Calculated properties

reaction Ru(CH2CHCHCH2)(PhEt)* + O* → Ru(CH2CHCHCH)(PhEt)* + OH* on Ru(10-11), PhEt: ethylbenzene | harmonic transition-state theory on rev-vdW-DF2 (remark: this method missed its lab check on barriers; an adsorbate's ring lies on the surface, and has nearly left its metal) | log10 of the site-normalized forward rate constant in s⁻¹ at unit coverages, 200 °C: -1.9 | log10 of the site-normalized forward rate constant in s⁻¹ at unit coverages, 300 °C: 0.7 | log10 of the site-normalized forward rate constant in s⁻¹ at unit coverages, 400 °C: 2.6
the reaction AlH3(N(CH3)3)* → AlH2(N(CH3)3)* + H* on Al/Ni-terminated NiAl(110) precovered with 3.0 (EtCp) per nm², 1.64 nm² cell | harmonic transition-state theory on r²SCAN+rVV10//rev-vdW-DF2 (remark: the same calculation in rev-vdW-DF2 missed its lab check on clean surfaces' barriers; may be too fast, as any rise to the separated fragments isn't counted) | log10(k1/s⁻¹), forward step, T = 200 °C: 11.6 | log10(k1/s⁻¹), forward step, T = 300 °C: 11.9 | log10(k1/s⁻¹), forward step, T = 400 °C: 12.1
CH2NH2* → CH2* + NH2* on Pt(111) | harmonic transition-state theory on RPBE//rev-vdW-DF2 | log10(k1/s⁻¹), forward step, T = 200 °C: -4.0 | log10(k1/s⁻¹), forward step, T = 300 °C: -0.7 | log10(k1/s⁻¹), forward step, T = 400 °C: 1.6 | log₁₀(k_−1/s⁻¹), reverse step, per site with θ = 1 for each reacting adsorbate, T = 300 °C: 4.3
RuAl(100) surface reaction RuCl4* → RuCl3* + Cl* (Al-terminated slab, 14.9 at./nm² of preadsorbed Al), lateral cell area: 1.07 nm² | harmonic transition-state theory on optB88-vdW//rev-vdW-DF2 (remark: the same calculation in rev-vdW-DF2 missed its lab check on clean surfaces' barriers; an adsorbed state may be short-lived; the saddle has no imaginary mode on a rigid slab; the layer is metastable; the saddle is mainly another motion than the bond's breaking; may be too fast, as any rise to the separated fragments isn't counted) | log10(k1/s⁻¹), forward step, T = 200 °C: 11.8 | log10(k1/s⁻¹), forward step, T = 300 °C: 11.9 | log10(k1/s⁻¹), forward step, T = 400 °C: 12.0
the reaction Co(CH2CHCH2)(CO)3* → Co(CH2CHCH2)(CO)2* + CO* on Si-terminated CoSi2(111) precovered with 8.1 Cl per nm², 1.49 nm² cell | harmonic transition-state theory on rev-vdW-DF2 (remark: this method missed its lab check on clean surfaces' barriers; the surface itself rearranges; the layer rearranges into a higher form than its reference, and a lower one may exist; the barrier may be far too high, as the top wasn't joined to the reactant; no saddle, as the path falls straight to the products; may be too fast, as any rise to the separated fragments isn't counted) | log10(k1/s⁻¹), forward step, T = 200 °C: 5.9 | log10(k1/s⁻¹), forward step, T = 300 °C: 6.9 | log10(k1/s⁻¹), forward step, T = 400 °C: 7.5
Mo(CH2CHCHCH2)2(CH2CHCHCH)* → Mo(CH2CHCHCH2)2* + CH2CHCHCH* on Mo(110) | harmonic transition-state theory on rev-vdW-DF2 (remark: this method missed its lab check on barriers) | log10(k1/s⁻¹), forward step, T = 200 °C: -7.4 | log10(k1/s⁻¹), forward step, T = 300 °C: -3.7 | log10(k1/s⁻¹), forward step, T = 400 °C: -1.1 | log₁₀(k_−1/s⁻¹), reverse step, per site with θ = 1 for each reacting adsorbate, T = 300 °C: -2.9
Mo(NH2)(PF3)* dissociation to Mo(PF3)* + NH2* on β-Mo2N(001) (Mo/N termination) | harmonic transition-state theory on optB88-vdW//rev-vdW-DF2 (remark: the same calculation in rev-vdW-DF2 missed its lab check on barriers; only an estimate, as no saddle converged) | log10(k1/s⁻¹), forward step, T = 200 °C: 7.2 | log10(k1/s⁻¹), forward step, T = 300 °C: 8.3 | log10(k1/s⁻¹), forward step, T = 400 °C: 9.0
SiF3(ads) → SiF2(ads) + F(ads) on Ti5Si3(0001) with mixed Si/Ti termination | harmonic transition-state theory on r²SCAN+rVV10//rev-vdW-DF2 (remark: the same calculation in rev-vdW-DF2 missed its lab check on barriers; run without spin, with rev-vdW-DF2's change with spin added; the program warned about an electronic state) | log10(k1/s⁻¹), forward step, T = 200 °C: 0.1 | log10(k1/s⁻¹), forward step, T = 300 °C: 2.5 | log10(k1/s⁻¹), forward step, T = 400 °C: 4.1 | log₁₀(k_−1/s⁻¹), reverse step, per site with θ = 1 for each reacting adsorbate, T = 300 °C: -4.5
detachment of the CCHCHCHCH ring from Ir(cyclo[CCHCHCHCH])* on Ir(111), with both the ring and Ir remaining adsorbed | harmonic transition-state theory on RPBE//rev-vdW-DF2 (remark: an adsorbate's ring lies on the surface, and has nearly left its metal) | log10(k1/s⁻¹), forward step, T = 200 °C: 4.5 | log10(k1/s⁻¹), forward step, T = 300 °C: 6.0 | log10(k1/s⁻¹), forward step, T = 400 °C: 7.1
reaction RhCp(CO)2* + H* → Rh(CO)2* + CpH* on Rh(211) precovered with 11.2 H per nm², lateral cell area: 1.78 nm² | harmonic transition-state theory on rev-vdW-DF2 (remark: this method missed its lab check on clean surfaces' barriers; an adsorbate's ring lies on the surface, and has nearly left its metal; the barrier may be too low, as DFT didn't follow the whole path; DFT didn't follow the whole path; may be too fast, as any rise to the separated fragments isn't counted) | log10 of the site-normalized forward rate constant in s⁻¹ at unit coverages, 200 °C: 4.9 | log10 of the site-normalized forward rate constant in s⁻¹ at unit coverages, 300 °C: 6.3 | log10 of the site-normalized forward rate constant in s⁻¹ at unit coverages, 400 °C: 7.4
the reaction MoH2Cp2* → MoH2(cyclo[CCHCHCHCH])(Cp)* + H* on Si-terminated tetragonal MoSi2(112) precovered with 7.3 H per nm², 1.65 nm² cell | harmonic transition-state theory on r²SCAN+rVV10//rev-vdW-DF2 (remark: the same calculation in rev-vdW-DF2 missed its lab check on clean surfaces' barriers; the surface itself rearranges; may be too fast, as any rise to the separated fragments isn't counted) | log10(k1/s⁻¹), forward step, T = 200 °C: 0.7 | log10(k1/s⁻¹), forward step, T = 300 °C: 2.7 | log10(k1/s⁻¹), forward step, T = 400 °C: 4.1
the reaction Si2H6* → 2 SiH3* on Co/Si-terminated CoSi(100) precovered with 4.3 PF3 per nm², 1.17 nm² cell | harmonic transition-state theory on r²SCAN+rVV10//rev-vdW-DF2 (remark: the same calculation in rev-vdW-DF2 missed its lab check on clean surfaces' barriers; the barrier may be too high, as the path starts above the reactants' lowest state; a lower path, on which other bonds change too, may exist; the slab's lower magnetic state isn't used) | log10(k1/s⁻¹), forward step, T = 200 °C: -6.2 | log10(k1/s⁻¹), forward step, T = 300 °C: -3.2 | log10(k1/s⁻¹), forward step, T = 400 °C: -1.1 | log₁₀(k_−1/s⁻¹), reverse step, per site with θ = 1 for each reacting adsorbate, T = 300 °C: -11.8 | log10 of the reactive sticking coefficient at 300 °C, neglecting site blocking by the layer: -8.9
reaction Al(CH3)2Cl* → Al(CH3)Cl* + CH3* on Al-terminated γ-TiAl(110) precovered with 8.8 Cl per nm², lateral cell area: 1.37 nm² | harmonic transition-state theory on optB88-vdW//rev-vdW-DF2 (remark: the same calculation in rev-vdW-DF2 missed its lab check on clean surfaces' barriers; the surface itself rearranges; the layer rearranges into a lower form than its reference; an adsorbed state may be short-lived; the layer has a lower arrangement that the search missed; the barrier may be far too high, as the path may not begin at the reactant's lowest pose; the saddle has no imaginary mode on a rigid slab; counts from the reactant's rearranged layer; the top may be too high, as its layer is in a higher form than the reactant's; the search may have missed a lower arrangement of the layer; may include a further rebuilding of the surface; the layer is metastable; the saddle is mainly another motion than the bond's breaking; may be too fast, as any rise to the separated fragments isn't counted) | log10(k1/s⁻¹), forward step, T = 200 °C: -13.2 | log10(k1/s⁻¹), forward step, T = 300 °C: -9.2 | log10(k1/s⁻¹), forward step, T = 400 °C: -6.4
reaction Sc(Me-amd)Cp2* → Sc(CH3NC(CH3)NCH2)Cp2* + H* on Al/Sc-terminated Al3Sc(111) precovered with 6.9 CH3 per nm², 2.03 nm² cell, Me-amd: N,N'-dimethylacetamidinate | harmonic transition-state theory on rev-vdW-DF2 (remark: this method missed its lab check on clean surfaces' barriers; may be too fast, as any rise to the separated fragments isn't counted) | log10(k1/s⁻¹), forward step, T = 200 °C: -5.0 | log10(k1/s⁻¹), forward step, T = 300 °C: -2.0 | log10(k1/s⁻¹), forward step, T = 400 °C: 0.1 | log10 of the reactive sticking coefficient at 300 °C, neglecting site blocking by the layer: -15.5
the reaction Zr(MeCp)* + H* → Zr* + MeCpH* on Al-terminated D023-ZrAl3(110), MeCpH: 1-methylcyclopentadiene | harmonic transition-state theory on r²SCAN+rVV10//rev-vdW-DF2 (remark: the same calculation in rev-vdW-DF2 missed its lab check on barriers; the path's real top is probably higher; a lower minimum lies just before the saddle; only an estimate, as no saddle converged) | log10 of the site-normalized forward rate constant in s⁻¹ at unit coverages, 200 °C: -20.9 | log10 of the site-normalized forward rate constant in s⁻¹ at unit coverages, 300 °C: -15.0 | log10 of the site-normalized forward rate constant in s⁻¹ at unit coverages, 400 °C: -10.9
dissociation of adsorbed CH3C(CH3)CH3 into adsorbed CH3C(CH2)CH3 and H on N-covered, Si-terminated tetragonal WSi2(112) (7.2 N nm⁻²), lateral cell area: 1.24 nm² | harmonic transition-state theory on rev-vdW-DF2 (remark: this method missed its lab check on clean surfaces' barriers; the surface itself rearranges) | log10(k1/s⁻¹), forward step, T = 200 °C: -3.8 | log10(k1/s⁻¹), forward step, T = 300 °C: -0.9 | log10(k1/s⁻¹), forward step, T = 400 °C: 1.2 | log₁₀(k_−1/s⁻¹), reverse step, per site with θ = 1 for each reacting adsorbate, T = 300 °C: 2.0
the reaction Ni(dmap)2* → Ni(dmap)* + dmap* on Ni/Si-terminated NiSi(111) precovered with 13.0 Si per nm², 1.54 nm² cell, dmap: 1-dimethylamino-2-propoxide | harmonic transition-state theory on rev-vdW-DF2 (remark: this method missed its lab check on clean surfaces' barriers; the search may have missed a lower arrangement of the layer) | log10(k1/s⁻¹), forward step, T = 200 °C: 11.8 | log10(k1/s⁻¹), forward step, T = 300 °C: 12.0 | log10(k1/s⁻¹), forward step, T = 400 °C: 12.1 | log10 of the probability of reaction per surface impingement from the gas at 300 °C: 0.0
reaction Rh(CH2CHCH2)(CO)2* → Rh(CO)2* + CH2CHCH2* on the Al/Rh termination of RhAl(110) precovered by CH2CHCH2 at 2.0 per nm², lateral cell area: 1.01 nm² | harmonic transition-state theory on optB88-vdW//rev-vdW-DF2 (remark: the same calculation in rev-vdW-DF2 missed its lab check on clean surfaces' barriers; the saddle has no imaginary mode on a rigid slab; the saddle is mainly another motion than the bond's breaking; may be too fast, as any rise to the separated fragments isn't counted) | log10(k1/s⁻¹), forward step, T = 200 °C: 6.2 | log10(k1/s⁻¹), forward step, T = 300 °C: 7.4 | log10(k1/s⁻¹), forward step, T = 400 °C: 8.3 | log10 of the reactive sticking coefficient at 300 °C, neglecting site blocking by the layer: 0.0
Hf(NH3)F3* → Hf(NH2)(HF)F2* on Hf/N-terminated HfN(100) | harmonic transition-state theory on r²SCAN+rVV10//rev-vdW-DF2 (remark: the same calculation in rev-vdW-DF2 missed its lab check on barriers) | log10(k1/s⁻¹), forward step, T = 200 °C: -4.9 | log10(k1/s⁻¹), forward step, T = 300 °C: -1.8 | log10(k1/s⁻¹), forward step, T = 400 °C: 0.5 | log10 of the reverse rate constant in s⁻¹ at 300 °C: 11.9
CH2C(CH)CH2* → CH2C(C)CH2* + H*, Al/Cu-terminated η2-CuAl(001), axes b < c < a | harmonic transition-state theory on r²SCAN+rVV10//rev-vdW-DF2 (remark: the same calculation in rev-vdW-DF2 missed its lab check on barriers) | log10(k1/s⁻¹), forward step, T = 200 °C: -1.3 | log10(k1/s⁻¹), forward step, T = 300 °C: 1.3 | log10(k1/s⁻¹), forward step, T = 400 °C: 3.1 | log₁₀(k_−1/s⁻¹), reverse step, per site with θ = 1 for each reacting adsorbate, T = 300 °C: 6.5